PBE gives ε-iron monosilicide(001) (4.4 Å thick) (remark: doubtful) an electron affinity of 4.56 eV.
PBE predicts that the (001) face of MgO (magnesia) (10.4 Å thick) (remark: doubtful: it includes the strain energy of another functional's geometry) has a surface energy of 0.76 J/m2. Experiment gives it a surface energy of 1.2 J/m² ((001) face, extrapolated to 0 K).